DFT results

formula & symmetry & system & method & cobalt Bader net charge in the minimum-energy state [e] & μ(Co) in the lowest-energy state [μ_B] & defect relaxation volume in the ground state [Å³] & d$_{min}$(Co-Si) in the lowest-energy configuration [angstrom] & d$_{min}$(Co-Nb) in the lowest-energy configuration [angstrom] \\
\hline
NbSi$_{2}$ & P6$_{2}$22 & diffusion of interstitial Co & DFT-r2SCAN & -1.83 & 0 & 12.5 & 2.10 & 2.68 \\